DFT results

decomposition of adsorbed IrO(Me-amd) to adsorbed Ir(Me-amd) and adsorbed O on iridium (111), Me-amd: N,N'-dimethylacetamidinate / rev-vdW-DF2 (remark: this method puts whole depositions too far uphill) / energy of reaction with all species adsorbed separately 0.30 eV
tetragonal ZrSiO4 (I4_1/amd, No. 141), La_Si defect / DFT-HSE06 (remark: less sure for a partly filled d or f shell; the host's gap may be too narrow; not checked against measurements) / E(+/−) - E_VBM 2.07 eV / E_CBM - E(+/−) 4.38 eV
sellaite (MgF2), Cr_Mg defect / DD-RSH-CAM (remark: this charge state isn't settled) / distance between Cr and its nearest neighbor F in the +2 charge state 1.78 Å / Cr off-site displacement, q = +2 0.00 Å / distance between Cr and its nearest neighbor F in the +1 charge state 1.90 Å / Cr off-site displacement, q = +1 0.00 Å / distance between Cr and its nearest neighbor F in the 0 charge state 2.00 Å / Cr off-site displacement, q = 0 0.00 Å
gas-phase dissociative ionization e⁻ + Hacac → acac + H⁺ + 2 e⁻, parent molecule: acetylacetone (enol), acac: the neutral radical of the acetylacetonato ligand / PBE0-D3(BJ)//ωB97X-D3(BJ) / thermochemical reaction threshold ΔE(0 K) 17.63 eV
amorphous InGaZnO4 of low density (5.24 g/cm³), O atom (bonded to 2 Ga and 1 Zn; 3.60 Å from the defect) at interstitial H (charge -1; as H on metal; nearest metals Ga at 1.6 Å, Ga at 2.5 Å, In at 2.7 Å, Ga at 3.2 Å and Ga at 3.8 Å) / HSE06 on r2SCAN geometries (remark: such values missed their lab check; a learned potential made the glass; usually not the lowest form at this charge) / nuclear quadrupole coupling constant C_Q of ¹⁷O 5.41 MHz
thermal ALD cycle for CoSi2 on the Si-terminated (111) face of CoSi2 (first half-cycle Co(acac)3, second half-cycle SiH3Cl), doses: 10 Pa for 2 s then 100 Pa for 10 s, with 5 s purges, acac: acetylacetonate / a mean-field microkinetic model on r2SCAN+rVV10//rev-vdW-DF2 (worse than guessing on published processes) (remark: this model missed its lab check; growth from the precursor alone may be false; the model has no sink for the precursor's carbon, so any that stays limits growth; no growth of CoSi2, with solid C favoured; that may be false, as this functional puts deposition too far uphill; not yet steady) / net number of Co atoms deposited per unit area per cycle at 400 °C 0.00 atoms/nm² / net number of Si atoms deposited per unit area per cycle at 400 °C 0.00 atoms/nm²
amorphous Ga2O3, O atom (bonded to 4 Ga; 2.67 Å from the defect) at an O vacancy holding one H (charge +1; as H on metal; the missing O was bonded to 3 Ga; nearest metals Ga at 1.7 Å, Ga at 2.0 Å, Ga at 2.0 Å, Ga at 2.9 Å and Ga at 3.1 Å) / DFT-r2SCAN (remark: such values missed their lab check; a learned potential made the glass) / nuclear quadrupole coupling constant C_Q of ¹⁷O 3.67 MHz / electric field gradient asymmetry parameter 0.17
cyclo[CH2CH2CH2CH2CH2] adsorbed on N-terminated ε-TaN(10-11) / detailed balance with unit sticking on r2SCAN+rVV10//rev-vdW-DF2 (remark: the same calculation in rev-vdW-DF2 missed its lab check on binding energies) / log10 k_des(200 °C) in s⁻¹ 7.1 / log10 k_des(300 °C) in s⁻¹ 8.7 / log10 k_des(400 °C) in s⁻¹ 9.8
an O vacancy in a stack of orthorhombic Hf0.5Zr0.5O2 between TiN(111) electrodes with 5.6 more O per nm², 6.7 Å from the electrode's outer plane at interface 2, in the orthorhombic Hf0.5Zr0.5O2, at a site bonded to 2 Hf + 2 Zr, 6.3×10¹³ per cm² / LAK (remark: one site in one model; not checked against measurements) / E_form (EF = electrode Fermi level, μ referenced to molecular O2) 6.40 eV / E_scav(O), this site → interstitial in the electrode interior (negative = exothermic) 7.87 eV / E_scav(O), this site → pre-existing V_N in the electrode (negative = exothermic) 1.56 eV / O transfer energy from this site to the nearer interface (negative = favourable) 2.67 eV
gas-phase reaction HfEt(NMe2)3 → HfH(NMe2)3 + C2H4 / transition-state theory on r2SCAN-D4//PBE0-D3(BJ) (remark: not checked against measurements) / log10 k∞ (s⁻¹) at 200 °C -2.9 / log10 k∞ (s⁻¹) at 300 °C -0.2 / log10 k∞ (s⁻¹) at 400 °C 1.8
wurtzite Al0.67Sc0.33N co-doped with Ca (2.08% of cation sites) and Hf (2.08% of cation sites), fully relaxed, single Al30Sc16HfCaN48 SQS, single domain / DFT-HSE06 (remark: the same calculation in r2SCAN+rVV10 missed its lab check) / piezoelectric strain coefficient d33 25.1 pm/V / piezoelectric strain coefficient d31 -9.0 pm/V / piezoelectric strain coefficient d15 -2.3 pm/V / effective piezoelectric coefficient d33,f of a clamped film along c 13.08 pm/V
amorphous SiO2 with 4.1 OH per nm², adsorbed product of the step O-H* + O-HfCl3* → (O)2HfCl2* + HCl (earlier: HfCl4 binds at O-H and loses Cl as HCl), coverage 0.69 per nm² / r2SCAN on r2SCAN+rVV10 geometries (remark: one small patch, and a learned potential made the glass; the surface is metastable, as it has a lower form; the product may have lower forms) / adsorption-induced vacuum level shift ΔE_vac (relative to the surface without adsorbate) 0.03 eV
AlN, (v_N–C_N) defect complex, at the lowest point of the migration energy curve / DFT-r2SCAN (remark: a rival form or path lies close; not checked against measurements) / relaxation volume at charge +2, Fermi level at the top of the valence band 11.7 Å³ / relaxation volume for q = +2, EF at the CBM 25.2 Å³
gaseous RhMeF⁻, anion of: fluoro(methyl)rhodium / ωB97M-V//ωB97X-D3(BJ) / spin degeneracy of the electronic ground state 3
amorphous InZnO_x (In/Zn = 1/1), O atom (neighbours Zn at 1.93 Å (which has 4 O), In at 2.08 Å (5 O), Zn at 2.12 Å (4 O), In at 2.24 Å (6 O); 2.93 Å from the defect) at an O vacancy (charge +2; the missing O was bonded to 1 In and 3 Zn; nearest metals Zn at 2.3 Å, Zn at 2.3 Å, Zn at 2.5 Å, In at 2.5 Å and Zn at 3.0 Å), 1 eV smearing, energy calibration from the experimental ZnO peak position / LAK with a full core hole on r2SCAN geometries (remark: such values missed their lab check; a learned potential made the glass) / O K-edge absorption onset at a cross section of 0.25 Mb 531.26 eV / center of mass of the O K-edge XAS spectrum between 528 and 548 eV 538.56 eV / oxygen K-edge absorption peak energy (1st of 3 peaks) 534.3 eV / hν at the 2nd of 3 O K-edge absorption maxima 537.6 eV / O K-edge absorption peak energy (3rd of 3 peaks) 541.5 eV
gaseous dioxane, name: 1,4-dioxane / PBE0-D3(BJ)//ωB97X-D3(BJ) / vertical IE 9.05 eV / AIE 8.70 eV
bare Co(0001) slab, C atom (in CH3Al; bonded to 3 H and Al) of reacted AlMe2Cl (split into CH3Al (on Co), CH3 (on Co) and Cl (on Co)), at a coverage of 1.19/nm² / PBEsol ΔSCF on r2SCAN+rVV10 geometries (remark: its lab check passed, but had no case like this; other products may be lower; the hole is probably overscreened in this small cell) / binding energy Eb of the carbon 1s level with respect to the Fermi energy after calibration to one experimental line 283.70 eV
[Cr(C6H5N3)(OH)(H2O)4]²⁺ complex in water, octahedral, quartet, ligand bound by 1 ring N, protonated at ring N; ligand, in any protonation state: benzotriazole / B3LYP-D4/C-PCM with no outer waters / r(O–H) for the most positive H 0.972 Å / ZPE 585.9 kJ mol⁻¹ / CN of Cr 6
Si(100)-(2×1) with each dimer carrying OH on one atom and H on the other, OH always on the same side of the row, reaction O-H* + O-MoO2Cl* → (O)2MoO2* + HCl (later ligand exchange; following O-H* + MoO2Cl2 → O-MoO2Cl* + HCl; the grafted Mo is bonded to one O of the surface), 1.18 nm² supercell / ωB97M-V//r2SCAN+rVV10 with a CCSD(T) cluster correction (remark: not checked against measurements) / ΔE_rxn (adsorbed products, before desorption) 0.50 eV
gas-phase ion-pair formation e⁻ + In(allyl)3 → In(allyl)2⁺ + allyl⁻ + e⁻ / B2GP-PLYP-D3(BJ)//ωB97X-D3(BJ) (remark: not checked against measurements) / thermochemical reaction threshold ΔE(0 K) 7.40 eV
AlCpI2 adsorbed on Al/Sc-terminated Al3Sc(111) / detailed balance with unit sticking on rev-vdW-DF2 (remark: this method missed its lab check on binding energies) / log10 k_des(200 °C) in s⁻¹ -8.2 / log10 k_des(300 °C) in s⁻¹ -3.8 / log10 k_des(400 °C) in s⁻¹ -0.7
bare (0001) face of beta-phase Si3N4, etch step CF4(g) → CF2 (on 1 N) + 2 F (each on 1 Si) (CF4 breaking its C-F bond), 1.50 nm² supercell / r2SCAN+rVV10 (remark: not checked against measurements; the surface is metastable, as it has a lower form) / barrier height measured from the adsorbed state 0.52 eV / transition-state energy vs. reactants at infinite separation 0.10 eV / backward reaction barrier 5.10 eV / overall barrier height, max(Ej − Ei) for state j after state i 0.52 eV
gas-phase ligand exchange between CuCl and SiH2Cl2 to form CuH and SiHCl3 / transition-state theory with Eckart tunneling on CCSD(T)//ωB97X-D3(BJ) (remark: not checked against measurements; its basis overbinds saddles with such heavy atoms, so the barrier is probably too low) / log10 k_HPL at 100 °C (k in cm³/molecule/s) -15.9 / log10 k_HPL at 200 °C (k in cm³/molecule/s) -15.3 / log10 k_HPL at 300 °C (k in cm³/molecule/s) -14.9 / log10 k_HPL at 400 °C (k in cm³/molecule/s) -14.6
Si–N bond-breaking reaction between HF2⁻ and Si(NH2)2-NH in the Si3N4 model ring Si(NH2)2NH(SiH2NH)2 under aqueous conditions, with 3 extra explicit water molecules and 1 M etchant, via an associative route / r2SCAN-D4/SMD//B3LYP-D4 (remark: this method missed its lab check) / relative Gibbs energy of the post-reaction complex (25 °C, separated reactants as zero) -68.9 kJ mol⁻¹
aqueous oxidation of the Si-Si bond of SiF-Si across the dimer of a nine-atom cage cut from Si(100) and capped with H (a cluster model of silicon) by peracetic acid, 3 more waters included explicitly, 1 mol dm⁻³ etchant, oxidation proceeds stepwise / LC-ωPBE-D3(BJ)/SMD//B3LYP-D4 (remark: this method missed its lab check) / Gibbs free energy of the reactant complex relative to the separated reactants at 25 °C 23.5 kJ mol⁻¹ / Gibbs energy of activation for TS1 measured from the separated reactants (Si-O formation and H transfer, 25 °C) 70.3 kJ mol⁻¹ / ΔG(INT) vs. separated reactants (adduct, 25 °C) 69.4 kJ mol⁻¹ / Gibbs free energy of TS2 (Si–O bond formation, Si–Si and O–O bond cleavage, 2 H transfers) relative to the separated reactants at 25 °C 83.9 kJ mol⁻¹ / relative Gibbs energy of the post-reaction complex (25 °C, separated reactants as zero) -486.0 kJ mol⁻¹
gaseous SnCl(NMe3), name: chloro(trimethylamine)tin / ωB97M-V//ωB97X-D3(BJ) (remark: not checked against measurements) / AIE 5.92 eV
the reaction CH3C(CH2)(CH3)NH2* + O* → CH3C(CH)(CH3)NH2* + OH* on Ru(0001) / harmonic transition-state theory on RPBE//rev-vdW-DF2 / log10 of the forward rate coefficient in s⁻¹ per surface site at 200 °C, for unit coverages of the reactants -0.5 / log10 of the forward rate coefficient in s⁻¹ per surface site at 300 °C, for unit coverages of the reactants 2.0 / log10 of the forward rate coefficient in s⁻¹ per surface site at 400 °C, for unit coverages of the reactants 3.7 / log10(k_rev/s⁻¹) at 300 °C, per site at unit coverages 4.8
Si-terminated (10-11) slab of hexagonal MoSi2 with adsorbed cyclic CH(SiCl)CHCHCHCH / RPBE//rev-vdW-DF2 (remark: the same calculation in rev-vdW-DF2 missed its lab check) / energy of formation from HCl(g), SiH4(g), CH4(g) and H2(g) 5.34 eV
zinc-blende Si0.5Ge0.5, Nb_Si defect, ordered-alloy cell, N↑ − N↓ equivalent to 0 μB with defect charge +1 and 1 μB with defect charge 0 / DFT-HSE06 (remark: such values missed their lab check) / energy released on relaxing charge state +1 from the equilibrium geometry of charge state 0 to its own 0.25 eV / energy released on relaxing charge state 0 from the equilibrium geometry of charge state +1 to its own 0.39 eV
the gas-phase ion-pair formation e⁻ + SiH3CH2SiH2Me → SiH3CH2SiH2⁺ (rearranged) + CH3⁻ + e⁻, parent molecule: 1,3-disilabutane / CCSD(T)//ωB97X-D3(BJ) (remark: not checked against measurements) / thermochemical reaction threshold ΔE(0 K) 10.38 eV
4H-SiC, Y_Si defect, 4H polytype, charge 0, spin 1/2, on the quasi-cubic site of Si, about Cs symmetry, nucleus: C with 4 Si at 1.86 to 1.89 Å, 2.91 Å from the atom with the most spin, mean of 2 alike / DFT-HSE06 / carbon-13 contact hyperfine coupling 3.40 MHz / b(¹³C) (where A∥ = a + 2b) 1.89 MHz / net unpaired spin inside the atomic Voronoi polyhedron 0.013 electrons / site-projected net spin of s character (PAW sphere) 0.001 electrons / p contribution to the site's PAW-sphere spin magnetisation 0.008 electrons
the reaction AlF* + H* → Al* + HF* on Al/Rh-terminated RhAl(110) / harmonic transition-state theory on r2SCAN+rVV10//rev-vdW-DF2 (remark: the same calculation in rev-vdW-DF2 missed its lab check on barriers; no saddle was found on the path) / log10 of the forward rate coefficient in s⁻¹ per surface site at 200 °C, for unit coverages of the reactants -15.8 / log10 of the forward rate coefficient in s⁻¹ per surface site at 300 °C, for unit coverages of the reactants -10.4 / log10 of the forward rate coefficient in s⁻¹ per surface site at 400 °C, for unit coverages of the reactants -6.6